tetragonal Zr₄NiCu [I422]
functional: HSE06
remark: doubtful: it includes the strain energy of another functional's geometry
E_form: -0.15 eV per atom